First-principles data

With rSCAN, we obtain for C1 Si7 (space group P-43m) a density of states N(E) averaged over approximately E_F ± 0.4 eV of 0.053 states/eV per atom.

Calculations on an As substitutional on Se (As_{Se}) (next to 2 Ti and 1 Zr) in ordered Zr0.5Ti0.5SeTe (space group Pm) (on 1 of 8 sublattice sites) with optB88-vdW yield a density of states N(E) averaged over approximately E_F ± 0.4 eV of 0.331 states/eV per atom.

With AM05, we obtain for Ti2CSn MAX phase (space group P63/mmc) a density of states N(E) averaged over approximately E_F ± 0.4 eV of 0.470 states/eV per atom.

With revPBE, we obtain for P substituting for As in Cu2As (space group P4/nmm) (25% P) a density of states N(E) averaged over approximately E_F ± 0.4 eV of 0.316 states/eV per atom.

Calculations on a Mn substitutional on Cr (Mn_{Cr}) in Cr1 N1 Nb1 (space group P4/nmm) (on 1 of 8 sublattice sites) with GGA-PBEsol (remark: doubtful) yield a density of states N(E) averaged over approximately E_F ± 0.4 eV of 0.461 states/eV per atom.

Calculations on a neutral Si vacancy (site 1 of 2) in WSiC2 (space group P3m1) (32-atom cell) with rSCAN yield a density of states N(E) averaged over approximately E_F ± 0.4 eV of 0.366 states/eV per atom.

Calculations on a Hf substitutional on Ti (Hf_{Ti}) in Al6 Ti1 W1 (space group P4/mmm) (on 1 of 4 sublattice sites) with r²SCAN yield a density of states N(E) averaged over approximately E_F ± 0.4 eV of 0.291 states/eV per atom.

Calculations on A15 V3Ir with r²SCAN yield a density of states N(E) averaged over approximately E_F ± 0.4 eV of 0.726 states/eV per atom.

With GGA-PBEsol, we obtain for a Cd substitutional on In (Cd_{In}) (site 3 of 6) in As1 In2 N1 (space group P3m1) (doped with 5.56% cadmium) a density of states N(E) averaged over approximately E_F ± 0.4 eV of 0.138 states/eV per atom.

Calculations on a neutral C vacancy in Si2CGe (space group P3m1) (36-atom cell) with GGA-PBE yield a density of states N(E) averaged over approximately E_F ± 0.4 eV of 0.189 states/eV per atom.

With GGA-PBE, we obtain for an O substitutional on N (O_{N}) (next to 4 Hf, 1 Ti and 1 Zr) in ordered Hf0.5Zr0.25Ti0.25N (space group Cmmm) (doped with 6.25% oxygen) a density of states N(E) averaged over approximately E_F ± 0.4 eV of 0.352 states/eV per atom.

With AM05, we obtain for In substituting for Re in HgReO3 (space group Pm-3m) (1 in 8) a density of states N(E) averaged over approximately E_F ± 0.4 eV of 0.515 states/eV per atom.

Calculations on FeNiTlTeS (space group C2221) with RPBE (remark: not the ground state) yield a density of states N(E) averaged over approximately E_F ± 0.4 eV of 0.727 states/eV per atom, a near-E_F spin polarization of 4.16 % and a maximum local spin moment of 1.804 μB.

Calculations on an Al substitutional on Ga (Al_{Ga}) in copper gallium selenide (space group P3m1) (on 1 of 9 sublattice sites) with PBE+D3(BJ) yield a density of states N(E) averaged over approximately E_F ± 0.4 eV of 0.203 states/eV per atom.

With GGA-PBE, we obtain for the cobalt arsenide (010) surface (space group Pnma) (film 7.0 angstroms in thickness) a density of states N(E) averaged over approximately E_F ± 0.4 eV of 0.874 states/eV per atom, a near-E_F spin polarization of -12.25 % and a maximum local spin moment of 0.291 μB.

With LDA, we obtain for a neutral S-on-Nb antisite defect (S_{Nb}) in Mo1 Nb1 S4 (space group P-6m2) (24-atom supercell at +3% (0001) epitaxial strain) a density of states N(E) averaged over approximately E_F ± 0.4 eV of 0.227 states/eV per atom.

With GGA-PBEsol, we obtain for a neutral H interstitial (H_{i}) in NiAs-type SnCu (32-atom supercell) a density of states N(E) averaged over approximately E_F ± 0.4 eV of 0.308 states/eV per atom.

Calculations on Ti3Se4 (space group P63/m) with GGA-PBE yield a density of states N(E) averaged over approximately E_F ± 0.4 eV of 0.633 states/eV per atom.

Calculations on a Hf substitutional on Nb (Hf_{Nb}) in ordered Ta0.5Nb0.5C (space group R-3m) (on 1 of 7 sublattice sites) with GGA-PBE yield a density of states N(E) averaged over approximately E_F ± 0.4 eV of 0.310 states/eV per atom.

Calculations on a neutral Be vacancy defect (v_{Be}) (site 2 of 3) in Be3 Cu1 (space group C2/m) (24-atom supercell) with LDA yield a density of states N(E) averaged over approximately E_F ± 0.4 eV of 0.179 states/eV per atom.

Calculations on Pt substituting for Fe in Co4Al3Fe (space group Im-3m) (1 in 4) with GGA-PBEsol yield a density of states N(E) averaged over approximately E_F ± 0.4 eV of 0.585 states/eV per atom, a near-E_F spin polarization of 11.49 %, a net μ_spin per cell of 17.37 μB and a maximum local spin moment of 2.698 μB.

Calculations on C substituting for N in WN (space group P3m1) (under +1.2% of biaxial strain in the (0001) plane, 1 in 18) with AM05 yield a density of states N(E) averaged over approximately E_F ± 0.4 eV of 0.505 states/eV per atom.

Calculations on Al substituting for Ge in Heusler LiPd2Ge (space group Fm-3m) (12.5% Al) with r²SCAN yield a density of states N(E) averaged over approximately E_F ± 0.4 eV of 0.435 states/eV per atom.

With LDA, we obtain for Ga2NP (space group R3m) a density of states N(E) averaged over approximately E_F ± 0.4 eV of 0.079 states/eV per atom.

With r²SCAN, we obtain for a neutral Cd-on-Pd antisite defect (Cd_{Pd}) in Cd1 La2 Pd2 (space group P4/mbm) (30-atom supercell) a density of states N(E) averaged over approximately E_F ± 0.4 eV of 0.635 states/eV per atom.

With GGA-PBE, we obtain for a neutral Ti-on-Ta antisite defect (Ti_{Ta}) in Ge1 Si1 Ta1 Ti1 (space group Pmm2) (32-atom supercell) a density of states N(E) averaged over approximately E_F ± 0.4 eV of 0.529 states/eV per atom.

Calculations on Cu1 Ni1 Zn2 (space group Pmmm) (-2.4% biaxial strain in the (010) plane, {001} in the parent tetragonal cell) with r²SCAN yield a density of states N(E) averaged over approximately E_F ± 0.4 eV of 0.365 states/eV per atom.

Calculations on Hf substituting for Nb in A15 Nb3Al (space group Pm-3n) (1 in 24) with GGA-PBEsol yield a density of states N(E) averaged over approximately E_F ± 0.4 eV of 1.235 states/eV per atom.

With PBE+D3(BJ), we obtain for a Se substitutional on S (Se_{S}) in Hf1 S1 Te1 (space group P-6m2) (on 1 of 8 sublattice sites) a density of states N(E) averaged over approximately E_F ± 0.4 eV of 0.547 states/eV per atom.

Calculations on a Cd substitutional on Al (Cd_{Al}) (14-fold site) in Al3 Cu2 Ir1 (space group C2/m) (on 1 of 12 sublattice sites) with LDA yield a density of states N(E) averaged over approximately E_F ± 0.4 eV of 0.239 states/eV per atom.

With GGA-PBEsol, we obtain for a neutral O vacancy defect (v_{O}) (6-fold site) in Nb1 O6 Ru1 Sr2 (space group I4/m) (30-atom supercell) a density of states N(E) averaged over approximately E_F ± 0.4 eV of 0.317 states/eV per atom, a near-E_F spin polarization of -57.10 %, a net μ_spin per cell of 2.986 μB and a maximum local spin moment of 0.800 μB.

Calculations on zirconium ditelluride (space group P-3m1) ((0001) biaxial strain, ε_∥ = +1.5%) with PBE+D3(BJ) yield a density of states N(E) averaged over approximately E_F ± 0.4 eV of 0.329 states/eV per atom.